Calculated properties

compound	symmetry	method	formation energy [eV/atom]
In3Ga2P5	Imm2	DFT (r2SCAN)	-0.4